DFT results

Crystal, Symmetry, System, Functional, Remark, Result
low-density amorphous structure of InGaZnO4 at 5.53 grams per cubic centimetre, -, "Ga atom (bonded to 4 O; to 5 O without the defect; 2.55 Å from the defect) at an O vacancy holding one H (charge +1; as H on metal; the missing O was bonded to 1 In, 2 Ga and 1 Zn; nearest metals Ga at 1.7 Å, In at 2.5 Å, Ga at 2.6 Å, Zn at 2.7 Å and Ga at 3.4 Å)", HSE06 on r2SCAN geometries, such values missed their lab check; a learned potential made the glass, ⁷¹Ga quadrupole coupling C_Q (eQV_zz/h) -9.8 MHz
amorphous SiO2 with 4.1 OH per nm², -, "Si atom (in C4H10OSi; bonded to O and C, and to 2 O of the surface) of the adsorbed product of the step O-H* + O-Si(nPr)(OMe)2* → (O)2Si(nPr)(OMe)* + MeOH (earlier: Si(nPr)(OMe)3 binds at O-H and loses OMe as MeOH), coverage 0.69 per nm²", PBEsol ΔSCF on r2SCAN+rVV10 geometries, "not checked against measurements; one small patch, and a learned potential made the glass; the surface is metastable, as it has a lower form; the product may have lower forms", core-level Si 2p3/2 binding-energy shift (relative to Si bonded to 3 O and C in gaseous Si(nPr)(OMe)3) 0.95 eV
reaction Pt(CH3)(Cp)* → Pt(CH3)* + (Cp)* on Si-terminated PtSi(011) (axes b < a < c), -, -, harmonic transition-state theory on optB88-vdW//rev-vdW-DF2, the same calculation in rev-vdW-DF2 missed its lab check on barriers; the surface itself rearranges, "200 °C forward rate constant, log10(k/s⁻¹) 9.9; 300 °C forward rate constant, log10(k/s⁻¹) 10.7; 400 °C forward rate constant, log10(k/s⁻¹) 11.2"
substitutional Se on the Zr site in freestanding 1T-ZrSe2 monolayer, -, -, dielectric-dependent range-separated hybrid r2SCAN, -, equilibrium charge state at midgap 0.00 e; highest accessible stable charge state q 0.00 e; minimum stable charge state -2 e
isolated slab with 6 metal-atom layers built from bulk ferroelectric Pca21 ZrO2 in the (100) orientation, -, "polar axis c, 1×2 cell, bare, doped with 1 Ge for Zr per 51 Å² cell, dopants in the outermost cation layer", r2SCAN+rVV10, not checked against measurements, reaction energy for Ge doping that consumes rutile GeO2 and yields monoclinic ZrO2 -0.402 eV per Ge; vacuum-level offset of the doped film minus that of the undoped film (dopant-side face relative to the opposite face) -0.03 eV
H3PO4-induced Si–F bond rupture in SiF3-F in aqueous media, -, "3 additional explicit water molecules, 1 M etchant, associative mechanism", LC-ωPBE-D3(BJ)/SMD//B3LYP-D4, this method missed its lab check, "ΔG‡(25 °C, largest rise from reactants or any earlier minimum) 55.1 kJ mol⁻¹; log10 of the Eyring rate constant per bond (s⁻¹) at 25 °C and 1 M etchant 3.1"
surface dissociation step CoH(PF3)2* + * → Co(PF3)2* + H* on Co/Si-terminated CoSi(100), -, -, harmonic transition-state theory on RPBE//rev-vdW-DF2, -, "200 °C forward rate constant, log10(k/s⁻¹) 9.0; 300 °C forward rate constant, log10(k/s⁻¹) 9.8; 400 °C forward rate constant, log10(k/s⁻¹) 10.4"
clean TiN(100) vs. a-SiO2 with 4.1 OH/nm², -, "initial uptake of (benzene)(1,3-cyclohexadiene)ruthenium after the inhibitor bis(dimethylamino)dimethylsilane (100 Pa; a layer with a one-molecule gap in each cell wherever it stays), precursor pressure at the surface 10 Pa", transition-state theory on r2SCAN+rVV10 (no better than guessing on published processes), "this method missed its lab check on sticking probabilities; first steps on ideal surfaces, not a film's selectivity; one patch of a glass that a learned potential made; the limits are for a further step that takes 1 s or no time; the slab has a lower form; this approach missed its lab check on selectivity; uptake on SiO2 is rough; uptake on TiN(100) is rough", "lower-bound log₁₀ uptake-rate ratio, TiN(100)/SiO2, at 350 °C 14.8; upper bound on log10(r_TiN(100)/r_SiO2) at 350 °C 17.4"
iridium, "Fm-3m, #225", "exchange of a solute Ge atom with a neighboring Ir vacancy, migration path of 2.72 Å, initial-to-final site vector (0, 0.5, 0.5) in crystal coordinates", RPBE + a wind-force scattering model, the same calculation in r2SCAN missed its lab check; its sign is often wrong in transition metals, "wind effective valence times resistivity, K, with the current parallel to the atomic jump (negative sign for a wind force along the electron flow) 40 μΩ cm"
otherwise bare AlN(0001) with a 2x2 array of Al adatoms, -, "reaction SiH4(g) → SiH3* + H* (dissociative adsorption; SiH3 goes to the Al adatom and H to the Al rest atom) at an adatom and the nearest rest atom (bare Al and bare Al), 1.00 nm² surface cell", rev-vdW-DF2//r2SCAN+rVV10, not checked against measurements; other bonds change too; the product isn't quite the equation's, reaction energy relative to the separated reactants -1.49 eV
reaction Cu(Me-amd)* → Cu(CH3NC(CH3)NCH2)* + H* on Cu(111), -, "Me-amd: N,N'-dimethylacetamidinate", RPBE//rev-vdW-DF2, -, activation energy from the adsorbed reactant 1.03 eV; ETS relative to the gas-phase reactant -0.44 eV
clean Si(001)-(2×1) surface with one As substituted just below the reaction site, -, "reaction SiH3CH3(g) → SiH2CH3* + H* (dissociative adsorption) at the two atoms of one dimer (bare Si and bare Si), surface cell area 2.36 nm²", transition-state theory on HSE06-D3(BJ)//r2SCAN+rVV10, r2SCAN+rVV10 missed its lab check on barriers; its electronic state is in doubt, "base-10 logarithm of the per-site rate (s⁻¹, per free site) of barrier crossing from the gas at 1 Torr and 400 °C 2.7; base-10 logarithm of the per-site rate (s⁻¹, per free site) of barrier crossing from the gas at 1 Torr and 600 °C 2.5; base-10 logarithm of the per-site rate (s⁻¹, per free site) of barrier crossing from the gas at 1 Torr and 800 °C 2.4; base-10 logarithm of the per-site rate (s⁻¹, per free site) of barrier crossing from the gas at 1 Torr and 1000 °C 2.4; log10 of the rate constant in s⁻¹ from the adsorbed state at 400 °C 8.8; log10 of the rate constant in s⁻¹ from the adsorbed state at 600 °C 9.6"
adlayer of CHC on the Si-terminated (111) surface of C54 TiSi2, -, 1.36 nm² surface supercell, optB88-vdW//rev-vdW-DF2, not checked against measurements; the surface itself rearranges, "average formation energy per adsorbate with respect to CH4 and H2 gases, 4.4 adsorbates/nm² 2.89 eV; average formation energy per adsorbate with respect to CH4 and H2 gases, 5.9 adsorbates/nm² 2.88 eV; average formation energy per adsorbate with respect to CH4 and H2 gases, 7.3 adsorbates/nm² 2.98 eV; average formation energy per adsorbate with respect to CH4 and H2 gases, 8.8 adsorbates/nm² 3.09 eV; average formation energy per adsorbate with respect to CH4 and H2 gases, 11.7 adsorbates/nm² 3.25 eV"
gas-phase reaction H2O2 → H2 + O2, -, -, ωB97M-V//PBE0-D3(BJ), not checked against measurements, reaction enthalpy at 298 K 130.4 kJ mol⁻¹
hydroxylated hexagonal La2O3(0001) (10.0 OH/nm²), -, "surface O atom (bonded to H and 2 La, and to Hf of the adsorbate; level with the adsorbate-free surface's top heavy atom) beside the adsorbed product of the step O-H* + O-Hf(NEtMe)3* → (O)2Hf(NEtMe)2* + HNEtMe (earlier: Hf(NEtMe)4 binds at O-H and loses NEtMe as HNEtMe), adsorbed at an areal density of 0.83/nm²", PBEsol ΔSCF on r2SCAN+rVV10 geometries, "its lab check passed, but had no case like this; one of several forms of this termination; the surface is metastable, as it has a lower form; the substrate's O line converged slowly; the product may have lower forms; a little less sure, as it converged slowly", XPS chemical shift of O 1s from the substrate component 2.56 eV
gaseous ZnH(OSiMe3), -, name: hydrido(trimethylsiloxo)zinc, ωB97M-V//ωB97X-D3(BJ), -, proportion of Zn 4s character in the extra electron's orbital in the optimised anion structure 43 %; proportion of H 1s character in the extra electron's orbital in the optimised anion structure 21 %; contribution from outside the free atoms' occupied shells to the extra electron's orbital in the optimised anion 30 %; excess-electron orbital RMS radius (optimised anion) 2.1 Å
gaseous ReOF2, -, name: difluorooxorhenium, ωB97M-V//ωB97X-D3(BJ), a ground state's spin is unsure, proportion of Re 5d character in the extra electron's orbital in the optimised anion structure 52 %; proportion of Re 6s character in the extra electron's orbital in the optimised anion structure 24 %; proportion of F 2p character in the extra electron's orbital in the optimised anion structure 13 %; proportion of O 2p character in the extra electron's orbital in the optimised anion structure 8 %; excess-electron orbital RMS radius (optimised anion) 1.5 Å
ordered Hf0.5Zr0.5O2, "Pc, #7", "gallium replacing hafnium complexed with a hydrogen interstitial, polar orthorhombic phase, alternating Hf/Zr (001) layers, charge state -2", r²SCAN, -, Bader charge of one O atom 2.7 Å from the defect center -1.33 e; Bader charge of one O atom 3.0 Å from the defect center -1.34 e; Bader charge of one O atom 3.1 Å from the defect center -1.35 e; ⟨q_Bader⟩ over 3 O atoms at 3.3 Å from the defect centre -1.34 e; Bader charge of one O atom 3.4 Å from the defect center -1.33 e; Bader charge of one O atom 3.5 Å from the defect center -1.27 e
"aqueous reaction Si(OH)3-N(SiH3)2 + F⁻ + NH4⁺ (Si–N cleavage, silicon nitride cluster model)", -, "microsolvated by 3 additional H2O, c(preassociated etchant) = 1 mol/L, associative path", LC-ωPBE-D3(BJ)/SMD//B3LYP-D4, this method missed its lab check; the change with temperature is unreliable; ωB97M-V's Si-N barriers are far below those from measured etch rates, log10 of the Eyring rate constant per bond (s⁻¹) at 80 °C and 1 M preassociated etchant 2.2
"amorphous Si3N4, surface groups: 4.3 NH2/nm² + 4.3 NH/nm²", -, "reaction N-H* + Hf(NMe2)4 → N-Hf(NMe2)3* + HNMe2 (Hf(NMe2)4 = tetrakis(dimethylamido)hafnium) at a full inhibitor layer of butylamine (bound by BuNH2 → C4H11N*; 1.7 per nm²), less one molecule per cell,, surface cell area 1.16 nm², p = 10 Pa", transition-state theory on rev-vdW-DF2//r2SCAN+rVV10, not checked against measurements; its edge-sharing tetrahedra may be unusually reactive; one patch of a glass that a learned potential made; the slab has a lower form; with estimated vibrations, "log10(net TOF / s⁻¹) at 150 °C, without competing reactions 2.7; log10(net TOF / s⁻¹) at 250 °C, without competing reactions 1.0; log10(net TOF / s⁻¹) at 350 °C, without competing reactions -0.2"
Pd3Be, Cmcm, "r2SCAN structure, axes a < c < b", HSE06, -, areal ballistic conductance for transport normal to the (001) plane 0.550 ×10¹⁵ S/m²; areal ballistic conductance for transport normal to the (100) plane 0.726 ×10¹⁵ S/m²; areal ballistic conductance for transport normal to the (010) plane 0.578 ×10¹⁵ S/m²; areal ballistic conductance for transport normal to the (110) plane 0.702 ×10¹⁵ S/m²; areal ballistic conductance for transport normal to the (101) plane 0.691 ×10¹⁵ S/m²; areal ballistic conductance for transport normal to the (011) plane 0.537 ×10¹⁵ S/m²
gaseous GaF3(thf), -, name: trifluoro(tetrahydrofuran)gallium, r2SCAN-D4//ωB97X-D3(BJ), not checked against measurements, vertical ionisation energy (VIE) 11.00 eV; adiabatic IP (cation fragments into a weakly bound complex) 10.03 eV; adiabatic electron affinity (optimised anion fragmented but still loosely held together) 0.88 eV; VDE of the anion (dissociated into weakly bound fragments) 3.55 eV
the reaction C2H2* → 2 CH* on Si-terminated hexagonal MoSi2(10-11), -, -, harmonic transition-state theory on RPBE//rev-vdW-DF2, a much lower path may exist, "200 °C forward rate constant, log10(k/s⁻¹) -3.5; 300 °C forward rate constant, log10(k/s⁻¹) -0.5; 400 °C forward rate constant, log10(k/s⁻¹) 1.6; log10 of the reverse reaction rate per site in s⁻¹ at unit coverages and 300 °C 0.9; log10 of the reactive sticking probability at 300 °C -0.6"
amorphous indium gallium zinc oxide with an atomic ratio of In:Ga:Zn = 10:1:1, -, "In atom (neighbours O at 2.01, 2.04 and 2.07 Å; H at 1.77 Å; nearest metal Ga at 3.32 Å; 1.77 Å from the defect) at an O vacancy holding two H (charge +2; as one H on metal and a hydroxyl; the missing O was bonded to 3 In; nearest metals In at 1.8 Å, In at 2.3 Å, In at 2.3 Å, In at 3.2 Å and In at 3.6 Å)", LAK on r2SCAN geometries, "such values missed their lab check, which had only other elements; a learned potential made the glass", ¹¹⁵In quadrupole coupling C_Q (eQV_zz/h) -62 MHz; EFG asymmetry parameter η 0.74
"slab model of the monoclinic ZrO2 (011) surface (P21/c, free-standing, 8 cation layers)", -, after adsorption of 5 H2O per 38 Å² on each of the two surfaces, r2SCAN on r2SCAN+rVV10 geometries, the same calculation in r2SCAN+rVV10 missed its lab check, "surface formation energy (mean of both faces, relative to the crystal and free H2O at 0 K) -0.79 J/m²; ΔE per adsorbed H2O with respect to the clean film (negative when adsorption is favored) -1.127 eV"
uncovered W(100) substrate, -, "one impact of a neutral 15 eV He atom, incident along the normal, on a line that passes 1.81 Å from W at the top and 1.89 Å from W at the top, slab at 0 K", PBEsol on r2SCAN geometries, "not checked against measurements; one trajectory, not a mean", "lasting energy change (of the relaxed slab holding the He and whatever left it, at rest, over the untouched slab and the free projectile) 5.50 eV"
H2O/aminated m-HfO2(001) (3.8 μ-NH2 and 3.8 μ-OH per nm²), -, "intact molecule, surface coverage 0.95 nm^-2", r2SCAN+rVV10, "the surface is metastable, as it has a lower form; at best metastable, as a reacted form is lower in r2SCAN+rVV10", "shortest interfacial O-Hf bond, adsorbate O to substrate Hf 2.41 Å; r_min(H···O), hydrogen bond O–H···O with adsorbate as H donor 1.83 Å; largest Δd(O-H) on adsorption 0.029 Å"
RuO4 on NH-precovered Ru(0001) (5.9 NH/nm²), -, 1.02 nm² surface supercell, rev-vdW-DF2, this method missed its lab check on clean surfaces; an adsorbed state may be short-lived; it may split as it lands; a ligand has nearly left the adsorbed molecule, coverage-induced change in adsorption energy from the clean surface (positive if weaker) 0.63 eV
isolated neutral Li–Pb atom pair, -, "CM-frame energies, classical scattering off the repulsive wall of the lowest electronic state found", scalar-relativistic ωB97M-V, not checked against measurements, momentum-transfer cross section at 100 eV 2.46 Å²; momentum-transfer cross section at 300 eV 1.31 Å²; momentum-transfer cross section at 1000 eV 0.573 Å²; momentum-transfer cross section at 3000 eV 0.241 Å²
tungsten silicide, "I4/mmm, #139", "C11b phase, pure shear stress on the (010) plane in the [100] direction", r²SCAN, this method missed its lab check; in r2SCAN an instability sets in before the peak, ideal shear strength τ_max (first peak of true stress vs. strain) 37.9 GPa; ratio of ideal shear strength to shear modulus 0.173
gaseous IrMeCl3⁺, -, "singlet, cation of: trichloro(methyl)iridium", ωB97X-D3(BJ), -, ZPE 1.124 eV; lowest harmonic vibrational wavenumber 84 1/cm; maximum harmonic wavenumber ν̃_max 3196 1/cm
gaseous AlF(OH)2, -, name: fluorodihydroxoaluminium, ωB97X-D3(BJ), -, d(Al–F) 1.649 Å; centre-to-ligand Al–O distance 1.688 Å; min ∠F-Al-O 118 deg; maximum F-Al-O angle 121 deg; bond angle ∠(O–Al–O) 121 deg